Calculated properties

formula  system  functional  remark  result
V_O + H near the interface of a-Al2O3 on a-InGaZnO4  in the amorphous InGaZnO4, 2.4 Å away from interface 1  DFT-r2SCAN  one site in one model; not checked against measurements  dissociation energy for release of a free H atom, defect charge q = +1 in both initial and final states 3.50 eV
Al_Ga accompanied by added H near the interface of an a-SiO2 layer on a-InGaZnO4 (model #2)  in the amorphous InGaZnO4, 6.4 Å away from interface 1  DFT-HSE06  one site in one model; not checked against measurements  binding energy of H relative to a free H atom (positive if bound), Fermi level at the VBM of amorphous InGaZnO4 5.84 eV; Eb(H) at EF = midgap of a-InGaZnO4 (vs. free H atom, Eb > 0 means bound) 4.53 eV; binding energy of H relative to a free H atom (positive if bound), Fermi level at the CBM of amorphous InGaZnO4 3.22 eV
an O vacancy with added H near the interface of amorphous Al2O3 on bixbyite In2O3(001)  5.2 Å into the amorphous Al2O3 from interface 1  HISS  one site in one model; the defect moves or rebonds away from this site; the passivant doesn't stay bonded at the defect; includes a wider rearrangement of the stack; not checked against measurements  H binding energy Eb (free-atom reference, positive if bound, EF at the bixbyite In2O3 CBM) 4.88 eV
Si dangling bond (backed by three N) with added H near the interface of SiO2 on Si3N4 (model 2)  in the amorphous Si3N4, 2.3 Å away from interface 1  DFT-r2SCAN  one site in one model; a lower structure may be missing; not checked against measurements  dissociation energy for release of a free H atom, defect charge q = 0 in both initial and final states 4.06 eV; binding energy of H relative to a free H atom (positive if bound), Fermi level at the VBM of amorphous Si3N4 3.39 eV; Eb(H) at EF = midgap of a-Si3N4 (vs. free H atom, Eb > 0 means bound) 4.06 eV; binding energy of H relative to a free H atom (positive if bound), Fermi level at the CBM of amorphous Si3N4 2.63 eV
Al replacing Ga, plus added H, near the interface of an amorphous HfO2 layer on amorphous InGaZnO4  in the amorphous InGaZnO4, 1.0 Å away from interface 1  DFT-r2SCAN  one site in one model; not checked against measurements  binding energy of H relative to a free H atom (positive if bound), Fermi level at the VBM of amorphous InGaZnO4 5.36 eV; Eb(H) at EF = midgap of a-InGaZnO4 (vs. free H atom, Eb > 0 means bound) 4.60 eV; binding energy of H relative to a free H atom (positive if bound), Fermi level at the CBM of amorphous InGaZnO4 3.85 eV
O dangling bond (backed by one Si) with added H near the interface of SiO2 on Si0.75Ge0.25(110) strained to Si  in the amorphous SiO2, 5.8 Å away from interface 1  DFT-HSE06  one site in one model; a lower structure may be missing; this method missed its lab check  dissociation energy for release of a free H atom, defect charge q = 0 in both initial and final states 5.47 eV; binding energy with respect to free atomic hydrogen (positive if favorable) for a Fermi level at the Si0.75Ge0.25 valence band edge 4.78 eV; binding energy with respect to free atomic hydrogen for a mid-gap Fermi level in Si0.75Ge0.25 (positive means favourable) 4.33 eV; H binding energy relative to the gas-phase atom (positive when bound, electron chemical potential at the Si0.75Ge0.25 CBM) 3.88 eV
Al replacing In, plus added H, near the interface of an amorphous HfO2 layer on amorphous In2O3  in the amorphous In2O3, 3.0 Å away from interface 1  DFT-HSE06  one site in one model; not checked against measurements  dissociation energy for release of a free H atom, defect charge q = +2 in both initial and final states 3.54 eV; dissociation energy for release of a free H atom, defect charge q = +1 in both initial and final states 4.93 eV; binding energy of H relative to a free H atom (positive if bound), Fermi level at the VBM of amorphous In2O3 5.66 eV; Eb(H) at EF = midgap of a-In2O3 (vs. free H atom, Eb > 0 means bound) 4.64 eV; binding energy of H relative to a free H atom (positive if bound), Fermi level at the CBM of amorphous In2O3 3.85 eV
an O vacancy with added H near the interface of SiO2 on Si(001) (model 2)  0.8 Å into the Si from interface 1  HISS  one site in one model; the passivant doesn't stay bonded at the defect; includes a wider rearrangement of the stack; not checked against measurements  dissociation energy for release of a free H atom, defect charge q = 0 in both initial and final states 1.86 eV; hydrogen binding energy referenced to the free atom for a Fermi level in the middle of the silicon band gap (positive when bound) 1.86 eV; binding energy Eb with respect to a free H atom (EF at the Si CBM, Eb > 0 if bound) 2.07 eV
an O vacancy with added H near the interface of amorphous Al2O3 on amorphous InGa3Zn2O8  1.1 Å into the amorphous InGa3Zn2O8 from interface 1  HISS  one site in one model; a lower structure may be missing; the passivant doesn't stay bonded at the defect; includes a wider rearrangement of the stack; an unsure charge correction; not checked against measurements  binding energy of H relative to a free H atom (positive if bound), Fermi level at the VBM of amorphous InGa3Zn2O8 6.45 eV; Eb(H) at EF = midgap of a-InGa3Zn2O8 (vs. free H atom, Eb > 0 means bound) 4.54 eV; binding energy of H relative to a free H atom (positive if bound), Fermi level at the CBM of amorphous InGa3Zn2O8 2.64 eV
N replacing O, plus added H, near the interface of an amorphous HfO2 layer on amorphous InGa3Zn2O8  in the amorphous InGa3Zn2O8, 6.4 Å away from interface 1  DFT-HSE06  one site in one model; the passivant doesn't stay bonded at the defect; not checked against measurements  dissociation energy for release of a free H atom, defect charge q = 0 in both initial and final states 4.79 eV; Eb(H) at EF = midgap of a-InGa3Zn2O8 (vs. free H atom, Eb > 0 means bound) 4.60 eV; binding energy of H relative to a free H atom (positive if bound), Fermi level at the CBM of amorphous InGa3Zn2O8 3.69 eV
N on Si's site with added H near the interface of HfO2/SiO2 on Si0.75Ge0.25(001) strained to Si  2.7 Å into the Si0.75Ge0.25 from interface 1, the upper (001) face of Si0.75Ge0.25 against SiO2  DFT-r2SCAN  one site in one model; not checked against measurements  dissociation energy for release of a free H atom, defect charge q = 0 in both initial and final states 3.11 eV; binding energy with respect to free atomic hydrogen (positive if favorable) for a Fermi level at the Si0.75Ge0.25 valence band edge 3.11 eV; binding energy with respect to free atomic hydrogen for a mid-gap Fermi level in Si0.75Ge0.25 (positive means favourable) 3.11 eV; H binding energy relative to the gas-phase atom (positive when bound, electron chemical potential at the Si0.75Ge0.25 CBM) 2.88 eV
an O vacancy with added H near the interface of amorphous Al2O3 on amorphous In3GaZn2O8  5.2 Å into the amorphous Al2O3 from interface 1  DFT-r2SCAN  one site in one model; not checked against measurements  dissociation energy for release of a free H atom, defect charge q = +1 in both initial and final states 3.93 eV
an N dangling bond (backed by two Si) with added H near the interface of Si4O5N2 on Si(001)  3.7 Å into the amorphous Si4O5N2 from interface 2  DFT-HSE06  one site in one model; a lower structure may be missing; not checked against measurements  dissociation energy for release of a free H atom, defect charge q = 0 in both initial and final states 5.15 eV; H detachment energy to a free atom (electron chemical potential at the Si valence band top, positive if bound) 5.10 eV; hydrogen binding energy referenced to the free atom for a Fermi level in the middle of the silicon band gap (positive when bound) 4.54 eV; binding energy Eb with respect to a free H atom (EF at the Si CBM, Eb > 0 if bound) 3.98 eV
V_O + H near the interface of a-Al2O3 on a-InGaZn4O7  in the amorphous Al2O3, 0.4 Å away from interface 2  DFT-r2SCAN  one site in one model; a nearby site is lower; a lower state of another sort isn't counted; includes a wider rearrangement of the stack; an unsure charge correction; a lower structure may be missing; the passivant doesn't stay bonded at the defect; not checked against measurements  binding energy of H relative to a free H atom (positive if bound), Fermi level at the VBM of amorphous InGaZn4O7 4.98 eV; Eb(H) at EF = midgap of a-InGaZn4O7 (vs. free H atom, Eb > 0 means bound) 4.32 eV; binding energy of H relative to a free H atom (positive if bound), Fermi level at the CBM of amorphous InGaZn4O7 3.66 eV
Sn replacing In, plus added H, near the interface of an amorphous HfO2 layer on amorphous In3GaZn2O8  in the amorphous In3GaZn2O8, 6.6 Å away from interface 1  DFT-r2SCAN  one site in one model; not checked against measurements  binding energy of H relative to a free H atom (positive if bound), Fermi level at the VBM of amorphous In3GaZn2O8 4.29 eV; Eb(H) at EF = midgap of a-In3GaZn2O8 (vs. free H atom, Eb > 0 means bound) 3.70 eV; binding energy of H relative to a free H atom (positive if bound), Fermi level at the CBM of amorphous In3GaZn2O8 3.11 eV
Si dangling bond (backed by two Si and one O) with added H near the interface of La-doped HfO2/SiO2 on Si(001)  distance from interface 4 0.4 Å, within Si, underside (001) face adjoining SiO2  DFT-r2SCAN  one site in one model; a lower structure may be missing; the same calculation in HSE06 missed its lab check  dissociation energy for release of a free H atom, defect charge q = 0 in both initial and final states 3.66 eV; H detachment energy to a free atom (electron chemical potential at the Si valence band top, positive if bound) 3.66 eV; hydrogen binding energy referenced to the free atom for a Fermi level in the middle of the silicon band gap (positive when bound) 3.66 eV; binding energy Eb with respect to a free H atom (EF at the Si CBM, Eb > 0 if bound) 3.66 eV
O dangling bond (backed by one Hf) with added H near the interface of amorphous HfO2 on monolayer WSe2  in the amorphous HfO2, 1.3 Å away from interface 1  HISS  one site in one model; a lower structure may be missing; not checked against measurements  dissociation energy for release of a free H atom, defect charge q = 0 in both initial and final states 5.37 eV; binding energy (positive if bound) relative to a free H atom (Fermi level at the VBM of monolayer WSe2) 5.08 eV; binding energy (positive if bound) relative to a free H atom (Fermi level at mid-gap of monolayer WSe2) 4.64 eV; binding energy (positive if bound) relative to a free H atom (Fermi level at the CBM of monolayer WSe2) 3.74 eV
N dangling bond (backed by two Al and one Ga) with added H near the interface of SiO2 on the polar faces of Al0.25Ga0.75N  1.0 Å deep in Al0.25Ga0.75N, interface 2, N-face (000-1) Al0.25Ga0.75N/SiO2  HISS  one site in one model; a lower structure may be missing; not checked against measurements  dissociation energy for release of a free H atom, defect charge q = 0 in both initial and final states 4.87 eV; binding energy with respect to free atomic hydrogen (positive if favorable) for a Fermi level at the Al0.25Ga0.75N valence band edge 4.87 eV; binding energy with respect to free atomic hydrogen for a mid-gap Fermi level in Al0.25Ga0.75N (positive means favourable) 4.79 eV; H binding energy relative to the gas-phase atom (positive when bound, electron chemical potential at the Al0.25Ga0.75N CBM) 2.49 eV
V_O + H near the interface of a-HfO2 on a-InGaZn4O7  in the amorphous HfO2, 5.4 Å away from interface 1  DFT-HSE06  one site in one model; the defect moves or rebonds away from this site; a lower structure may be missing; the passivant doesn't stay bonded at the defect; not checked against measurements  binding energy of H relative to a free H atom (positive if bound), Fermi level at the VBM of amorphous InGaZn4O7 5.90 eV; Eb(H) at EF = midgap of a-InGaZn4O7 (vs. free H atom, Eb > 0 means bound) 4.67 eV; binding energy of H relative to a free H atom (positive if bound), Fermi level at the CBM of amorphous InGaZn4O7 3.43 eV
As dangling bond (backed by one As, one Ga and one In) with added H near the interface of Al2O3 on As-terminated In0.5Ga0.5As(001)  site in In0.5Ga0.5As, distance to interface 2 = 1.3 Å, lower (001) face with As termination, next to Al2O3  HISS  one site in one model; a lower structure may be missing; not checked against measurements  dissociation energy for release of a free H atom, defect charge q = 0 in both initial and final states 3.05 eV; binding energy with respect to free atomic hydrogen for a mid-gap Fermi level in In0.5Ga0.5As (positive means favourable) 2.59 eV; H binding energy relative to the gas-phase atom (positive when bound, electron chemical potential at the In0.5Ga0.5As CBM) 2.17 eV
an O vacancy with added H near the interface of amorphous HfO2 on amorphous SiO2  0.3 Å into the amorphous HfO2 from interface 1  DFT-r2SCAN  one site in one model; a lower structure may be missing; not checked against measurements  Eb(H) at EF = midgap of a-HfO2 (vs. free H atom, Eb > 0 means bound) 3.19 eV
O vacancy with added H near the interface of orthorhombic Hf0.5Zr0.5O2(100) on amorphous SiO2  depth into orthorhombic Hf0.5Zr0.5O2 from interface 1: 0.7 Å  DFT-r2SCAN  one site in one model; the passivant doesn't stay bonded at the defect; includes a wider rearrangement of the stack; its depth differs with its charge; not checked against measurements  binding energy (positive if bound) relative to a free H atom (Fermi level at the VBM of orthorhombic Hf0.5Zr0.5O2) 5.43 eV; binding energy (positive if bound) relative to a free H atom (Fermi level at mid-gap of orthorhombic Hf0.5Zr0.5O2) 3.20 eV
a Si dangling bond (backed by three C) with added H near the interface of SiO2 on 4H-SiC(1-100)  0.4 Å into the 4H-SiC from interface 2  DFT-r2SCAN  one site in one model; a lower structure may be missing; the same calculation in HSE06 missed its lab check  energy released on capture of an isolated hydrogen atom from vacuum (EF − EV = 0 in 4H-SiC) 1.85 eV; binding energy relative to an isolated H atom with the Fermi level at midgap of 4H-SiC (positive = bound) 3.15 eV; H binding energy Eb (free-atom reference, positive if bound, EF at the 4H-SiC CBM) 3.66 eV